- K2LiGaAs2 in Ibam: rev-vdW-DF2 formation enthalpy -0.61 eV per atom
- Fe3Cr5S12 in P-1: r2SCAN meta-GGA formation enthalpy -0.83 eV per atom